Simulation summary

Formula  System  Functional  Remark  Result
methylated amorphous SiO2 (a model of SiOCH), with 2.8 Si-CH3 and 1.4 OH per nm²  reaction OH* + Si(OH)(OtBu)3 → C12H27O4Si* + H2O (Si(OH)(OtBu)3 = tris(tert-butoxy)(hydroxy)silane) at a full inhibitor layer of (dimethylamino)trimethylsilane (bound by SiMe3(NMe2) + H* → SiC3H9* + C2H7N; 0.7 per nm²), 1.45 nm² cell  HSE06-D3(BJ)//r2SCAN+rVV10  not checked against measurements; one patch of a glass that a learned potential made; the slab may have a lower form  E_TS − E(separated reactants) 0.85 eV; activation barrier from the adsorbed state 1.85 eV; change in transition-state energy on inhibition, inhibited minus uninhibited, most favourable site on each surface 0.47 eV; ΔE, separated reactants → adsorbed products 0.43 eV; reaction energy from the separated reactants to the separated products 0.14 eV
pristine Cu(111)  reaction Ru(tmm)(CO)3 → Ru(CO)3* + tmm* (Ru(tmm)(CO)3 = tricarbonyl(trimethylenemethane)ruthenium) at a full inhibitor layer of butyltrihydroxysilane (bound by Si(nBu)(OH)3 → SiC4H11O3* + ½ H2; 5.4 per nm²), 1.48 nm² cell  rev-vdW-DF2//r2SCAN+rVV10  not checked against measurements; a surface atom is drawn up, over an unknown barrier; from a constrained structure, not a true saddle; its electronic state is in doubt; the reference layer relaxed to a lower form  E_TS − E(separated reactants) 3.86 eV; activation barrier from the adsorbed state 4.08 eV; change in transition-state energy on inhibition, inhibited minus uninhibited, most favourable site on each surface 3.86 eV
bare TiN(100) surface  reaction [CH3O]* + Mo(cht)(CO)3 → [CH3O]Mo(cht)(CO)2* + CO (Mo(cht)(CO)3 = tricarbonyl(cycloheptatriene)molybdenum) at a full inhibitor layer of trimethoxy(propyl)silane (bound by Si(nPr)(OMe)3 → SiC5H13O2* + CH3O*; 1.7 per nm²), less one molecule per cell,, 1.78 nm² cell  optB88-vdW//r2SCAN+rVV10  not checked against measurements; a spectator ligand has slipped on or left its metal; an unconfirmed saddle  E_TS − E(separated reactants) -0.64 eV; activation barrier from the adsorbed state 1.17 eV
amorphous HfO2 surface with an OH density of 6.7 nm⁻²  reaction O-[C3H9Si]* + HfCp(OMe)3 → O-Hf(C5H5)(OMe)2* + [C3H9Si]OMe (HfCp(OMe)3 = (cyclopentadienyl)trimethoxohafnium) at a full inhibitor layer of (dimethylamino)trimethylsilane (bound by SiMe3(NMe2) + H* → SiC3H9* + C2H7N; 2.5 per nm²), 1.19 nm² cell  HSE06-D3(BJ)//r2SCAN+rVV10  not checked against measurements; from a constrained structure, not a true saddle; one patch of a glass that a learned potential made  E_TS − E(separated reactants) 0.40 eV; activation barrier from the adsorbed state 1.39 eV
pristine Ru(0001)  reaction RuO4 → RuO3* + O* at a full inhibitor layer of butyltrihydroxysilane (bound by Si(nBu)(OH)3 → SiC4H11O3* + ½ H2; 5.1 per nm²), 1.57 nm² cell  optB88-vdW//r2SCAN+rVV10  not checked against measurements; from a constrained structure, not a true saddle  E_TS − E(separated reactants) -2.36 eV; change in transition-state energy on inhibition, inhibited minus uninhibited, most favourable site on each surface 2.20 eV
pristine W(110)  reaction Hf(NMe2)4 → C8H23HfN4* + H* (by C-H scission; Hf(NMe2)4 = tetrakis(dimethylamido)hafnium) at a full inhibitor layer of pinacolborane (bound by HBpin → BC6H12O2* + ½ H2; 2.7 per nm²), less one molecule per cell,, 1.48 nm² cell  r2SCAN+rVV10  not checked against measurements  E_TS − E(separated reactants) -0.53 eV; activation barrier from the adsorbed state 0.64 eV; change in transition-state energy on inhibition, inhibited minus uninhibited, most favourable site on each surface 3.09 eV